Relaxed structures from a DFT study of the reaction H2* → 2 H* on Si-terminated tetragonal MoSi2(112) precovered with 8.1 Cl per nm²

They can include metastable forms and reference structures, such as a clean host or a free molecule. Learned potentials proposed many of the starting structures, and made any amorphous part.

A slab (Cl10Mo24Si60), relaxed in rev-vdW-DF2 with the first 48 atoms held:
94
Lattice="12.8556 0 0 -3.222 9.6417 0 0 0 25" pbc="T T F"
Si 3.178 3.18 6
Si 9.606 3.18 6
Si -0.039 6.394 6
Si 6.389 6.394 6
Si 3.172 9.608 6
Si 9.6 9.608 6
Si 5.609 2.397 6.673
Si 12.036 2.397 6.673
Si 2.392 5.611 6.673
Si 8.82 5.611 6.673
Si -0.825 8.825 6.673
Si 5.603 8.825 6.673
Mo 1.581 1.583 7.321
Mo 8.009 1.583 7.321
Mo 4.793 4.797 7.321
Mo 11.22 4.797 7.321
Mo 1.576 8.011 7.321
Mo 8.004 8.011 7.321
Si 3.982 0.769 7.968
Si 10.41 0.769 7.968
Si 0.765 3.983 7.968
Si 7.193 3.983 7.968
Si 3.977 7.197 7.968
Si 10.404 7.197 7.968
Si 3.196 3.199 8.641
Si 9.624 3.199 8.641
Si -0.02 6.413 8.641
Si 6.407 6.413 8.641
Si 3.191 9.627 8.641
Si 9.619 9.627 8.641
Mo 5.597 2.385 9.289
Mo 12.024 2.385 9.289
Mo 2.38 5.599 9.289
Mo 8.808 5.599 9.289
Mo -0.836 8.813 9.289
Mo 5.591 8.813 9.289
Si 1.57 1.571 9.937
Si 7.997 1.571 9.937
Si 4.781 4.785 9.937
Si 11.209 4.785 9.937
Si 1.564 7.999 9.937
Si 7.992 7.999 9.937
Si 4 0.787 10.609
Si 10.428 0.787 10.609
Si 0.784 4.001 10.609
Si 7.212 4.001 10.609
Si 3.995 7.215 10.609
Si 10.423 7.215 10.609
Mo 3.197 3.193 11.248
Mo 9.625 3.194 11.248
Mo -0.028 6.399 11.23
Mo 6.4 6.399 11.23
Mo 3.173 9.619 11.231
Mo 9.601 9.619 11.231
Si 5.609 2.394 11.858
Si 12.036 2.395 11.858
Si 2.402 5.639 11.869
Si 8.83 5.639 11.869
Si -0.818 8.815 11.982
Si 5.61 8.815 11.982
Si 1.582 1.578 12.733
Si 8.009 1.578 12.733
Si 4.802 4.794 12.76
Si 11.229 4.794 12.76
Si 1.565 8.015 12.769
Si 7.992 8.014 12.77
Mo 0.797 4.013 13.115
Mo 7.224 4.013 13.115
Mo 4.029 0.827 13.178
Mo 10.456 0.827 13.178
Mo 4.012 7.22 13.182
Mo 10.44 7.221 13.182
Si 3.163 3.174 13.803
Si 9.591 3.173 13.803
Si 0 6.371 13.809
Si 6.428 6.371 13.81
Si 3.186 9.617 13.791
Si 9.614 9.616 13.791
Si -0.682 2.404 14.446
Si 5.738 2.41 14.446
Si 2.495 5.598 14.485
Si 8.924 5.596 14.484
Si -1.665 7.977 15.443
Si 4.763 7.978 15.442
Cl -0.091 9.623 15.453
Cl 6.337 9.625 15.453
Cl -0.767 2.574 16.515
Cl 5.658 2.581 16.515
Cl 8.855 5.323 16.55
Cl 2.429 5.324 16.551
Cl -0.685 6.684 16.785
Cl 5.743 6.686 16.785
Cl 3.396 8.88 16.771
Cl 9.824 8.878 16.772
